Within PBEsol + Kubo-Greenwood, randomly placed Pd atoms on Si sites in Pd2Si in P-62m (3.2 per 100 lattice sites, or 10% of the Si sites, atoms at rest, averaged over directions) (remark: not checked against measurements; part may come from the host's own distortion; many defects may have changed form on relaxing) is found to have a residual electrical resistivity of 73.8 μΩ·cm and a specific residual resistivity of the defects ρ0/c of 23 μΩ cm per % of sites.
Within HSE06, a nitrogen substitutional on oxygen adjacent to a carbon substitutional on oxygen in m-hafnium dioxide (in its lowest form at each charge) (remark: not checked against measurements) is found to have a relaxation volume (charge state +1, electron reservoir at the VBM) of 1.2 Å3, a relaxation volume in charge state +1 with the Fermi level at the conduction band minimum of 1.2 Å3, a sensitivity of the defect formation energy to biaxial tensile strain in the (001) plane, charge state +1, electron chemical potential at the VBM of 52 meV/% and a dE_f/dε (uniaxial stress ∥ [100], tensile ε > 0, q = +1, EF = E_VBM) of -9 meV/%.
Within PBE0-D3(BJ)//ωB97X-D3(BJ), Rh(CO)2⁺ formation from gas-phase RhH(CO)2 (e⁻ + RhH(CO)2 → Rh(CO)2⁺ + H + 2e⁻) (remark: not checked against measurements; a ground state's spin is unsure) is found to have a thermodynamic threshold (T = 0 K) of 10.64 eV.
Within HSE06, V_O with added Cl near the a-SiO2/a-InGaZnO4 interface (model 2) (5.7 Å into the amorphous SiO2 from interface 1) (remark: one site in one model; shallow levels aren't counted) is found to have a stable charge state across the a-InGaZnO4 band gap of 1 e.